As measured, InPS4 (tetragonal, I-4) has a density of 3.16 g/cm³. According to r2SCAN+rVV10, InPS4 in Pc has a density ρ of 3.18 g/cm3, an energy above the convex hull of competing phases of 15 meV per atom and an energy of cohesion of 3.56 eV atom⁻¹.

At the r2SCAN meta-GGA level, HfZrN2Se in P-3m1 shows a density ρ of 8.27 g/cm3, an energy above the convex hull of competing phases of 1 meV per atom and an energy of cohesion of 6.72 eV atom⁻¹.

According to r2SCAN meta-GGA, NaCd2SbTe in P-3m1 has a density ρ of 5.44 g/cm3, an energy above the convex hull of competing phases of -5 meV per atom and an energy of cohesion of 2.11 eV atom⁻¹.

According to r2SCAN meta-GGA, TaOs in Cmmm has a density ρ of 19.26 g/cm3, an energy of cohesion of 8.38 eV atom⁻¹ and a DOS(E_F) of 0.86 per eV per atom.

At the r2SCAN meta-GGA level, TaBeB in I4_1md shows a density ρ of 11.27 g/cm3, an energy above the convex hull of competing phases of -85 meV per atom, an energy of cohesion of 6.71 eV atom⁻¹ and a DOS(E_F) of 0.04 per eV per atom.

At the r2SCAN+U level, Na2LiVF6 in C2/m shows a density ρ of 3.21 g/cm3 and an energy above the convex hull of competing phases of 13 meV per atom.

At the r2SCAN meta-GGA level, BaAg2 in P6/mmm shows a density ρ of 6.55 g/cm3, an energy above the convex hull of competing phases of -33 meV per atom, an energy of cohesion of 2.88 eV atom⁻¹ and a DOS(E_F) of 0.35 per eV per atom.

According to r2SCAN meta-GGA, KYO2 in P6_3/mmc has a density ρ of 4.15 g/cm3, an energy above the convex hull of competing phases of -138 meV per atom and an energy of cohesion of 5.68 eV atom⁻¹.